1. titanium disilicide (TiSi$_2$) in Fddd, Ga in solid solution, rich limits set by the pure elements or spontaneous vacancies, ignoring other compounds: PBEsol on r2SCAN geometries (remark: not checked against measurements) equilibrium activation energy of diffusion as an interstitial, from its most stable site (Ti-rich) 3.70 eV, equilibrium activation energy of diffusion as an interstitial, from its most stable site (Si-rich) 2.69 eV
2. tantalum hemicarbide (Ta$_2$C) in P$\bar{3}$m1, Cu in solid solution, rich limits set by the pure elements or spontaneous vacancies, ignoring other compounds: DFT (r2SCAN) (remark: not checked against measurements) equilibrium activation energy of diffusion as an interstitial, from its most stable site (Ta-rich) 4.02 eV, equilibrium activation energy of diffusion as an interstitial, from its most stable site (C-rich) 5.12 eV